First-principles data

We ran r²SCAN on SrCa₂MgNi (P4/mmm) (remark: metallic, and in good metals electrons carry most of the heat) and found that its B/G is 1.64, its longitudinal sound velocity is 4.36 km s⁻¹, its S-wave velocity V_S is 2.53 km s⁻¹, its average sound velocity is 2.81 km s⁻¹, its characteristic Debye temperature Θ is 264 K and its minimum lattice thermal conductivity κ_min is 0.52 W/m-K.
When Zr₄C₂P (Cmcm) is calculated with r²SCAN (remark: metallic, and in good metals electrons carry most of the heat), the B/G is 1.62, the longitudinal sound velocity is 7.14 km s⁻¹, the S-wave velocity V_S is 4.16 km s⁻¹, the average sound velocity is 4.61 km s⁻¹, the characteristic Debye temperature Θ is 547 K and the minimum lattice thermal conductivity κ_min is 1.4 W/m-K.
When In₂Ga₈Al (P4/mmm) is calculated with r²SCAN (remark: metallic, and in good metals electrons carry most of the heat), the B/G is 6.86, the longitudinal sound velocity is 3.05 km s⁻¹, the S-wave velocity V_S is 1.06 km s⁻¹, the average sound velocity is 1.21 km s⁻¹, the characteristic Debye temperature Θ is 132 K and the minimum lattice thermal conductivity κ_min is 0.39 W/m-K.
When Zr₂Pd₂Au (Cmcm) is calculated with r²SCAN (remark: metallic, and in good metals electrons carry most of the heat), the B/G is 3.02, the longitudinal sound velocity is 4.49 km s⁻¹, the S-wave velocity V_S is 2.15 km s⁻¹, the average sound velocity is 2.42 km s⁻¹, the characteristic Debye temperature Θ is 273 K and the minimum lattice thermal conductivity κ_min is 0.70 W/m-K.